Task: estimate the PET-MAD-S 1.6 (machine-learned potential) result for LuGaO3 (R32).
Answer: V/N 11.6 Å³/atom

Q: What does PBEsol give for Sr₂RuH₆ (Fm3̄m, no. 225) (+3% equibiaxial strain in (001), other strain components zero)?
A: The theoretical minimum direct band gap is 2.128 eV.

Task: estimate the MACE-MPA-0 (machine-learned potential) result for KAgC₂ (P4/mmm, no. 123).
Answer: lowest zone-center optical phonon frequency (negative if imaginary) 91.21 1/cm

Task: estimate the GFN1-xTB (tight binding) result for B₄P₃Sb (Amm2, no. 38) ([001] axis strained uniaxially by -0.75%).
Answer: strain energy per atom 0.517 meV atom⁻¹ and axial stress under uniaxial loading (tensile positive) -1.689 GPa